Computed values

compound	case	method	remark	E_mean over all O sites − E_min (lowest found), charge state +1 [eV]
interstitial H in amorphous Ga-Zn-O with an Ga/Zn atomic ratio of 1/5	150-atom supercell, sample 2	r2SCAN	a learned potential made the glass; not checked against measurements	1.17